At the r2SCAN+rVV10 level, Ga5As3Te3 [Cm] shows a calculated band-gap energy of 0.59 eV.
According to HSE06, Br7 Mg2 Rb3 [#139] has a calculated E_g (direct) of 4.88 eV.
At the r2SCAN level, a (221)-oriented surface of Al1 Cu4 Y1 [#65] shows an electron work function of 3.87 eV.
According to the study of adsorption in HSE06+D4 (starting from r2SCAN's structures), the (0001) surface of ilmenite CdTiO3 [R-3] has an E_ads of OH (HSE06+D4) of 2.16 eV.